First-principles data

| formula | symmetry | functional | shear modulus (Hill average) [GPa] | Young's modulus (Hill average) [GPa] |
|---|---|---|---|---|
| MgZn2Se3 | Immm | PET-OMAD-S (machine-learned potential) | 38.11 | 97.54 |